DFT results

r2SCAN+U gives Mn1 O6 Sc1 Sr2 (Fm-3m) a mean Bader atomic volume of strontium of 15.9 Å³, a mean Bader atomic volume of manganese of 6.3 Å³, a mean Bader atomic volume of scandium of 7.8 Å³ and a mean Bader atomic volume of oxygen of 12.7 Å³.